DFT (r2SCAN) gives Ba$_3$IrO$_9$Rh$_2$ in R$\bar{3}$m, no. 166 a Curie temperature of 36 K, a spin wave stiffness of 220 meV Å² and an exchange stiffness of 0.41 pJ/m. DFT (r2SCAN) predicts that OSeV in P3m1, no. 156 has a Curie temperature of 389 K.